YTiIr<sub>2</sub>Al (space group I-4m2, #119) by DFT-r2SCAN → number of electrons in occupied 4d states per Y atom 1.9, centroid of the occupied Y 4d PDOS (E<sub>F</sub> = 0) -2.89 eV, number of electrons in occupied 3d states per Ti atom 2.8, centroid of the occupied Ti 3d PDOS (E<sub>F</sub> = 0) -2.46 eV, number of electrons in occupied 5d states per Ir atom 8.1, centroid of the occupied Ir 5d PDOS (E<sub>F</sub> = 0) -3.18 eV
La<sub>5</sub>In (space group Cmmm, #65) by DFT-r2SCAN → number of electrons in occupied 5p states per In atom 2.1, centroid of the occupied In 5p PDOS (E<sub>F</sub> = 0) -1.28 eV
C<sub>12</sub>H<sub>12</sub>Ag<sub>2</sub>N<sub>8</sub>Zn (space group P-42<sub>1</sub>c, #114) by r²SCAN+rVV10 → number of electrons in occupied 2p states per N atom 3.7, centroid of the occupied N 2p PDOS (E<sub>VBM</sub> = 0) -4.87 eV, number of electrons in occupied 1s states per H atom 0.7, centroid of the occupied H 1s PDOS (E<sub>VBM</sub> = 0) -6.99 eV
Fe<sub>2</sub>RuIr<sub>6</sub> (space group P-1, #2) by DFT-r2SCAN → number of electrons in occupied 3d states per Fe atom 6.6, centroid of the occupied Fe 3d PDOS (E<sub>F</sub> = 0) -3.30 eV, number of electrons in occupied 4d states per Ru atom 7.3, centroid of the occupied Ru 4d PDOS (E<sub>F</sub> = 0) -3.18 eV, number of electrons in occupied 5d states per Ir atom 7.9, centroid of the occupied Ir 5d PDOS (E<sub>F</sub> = 0) -3.89 eV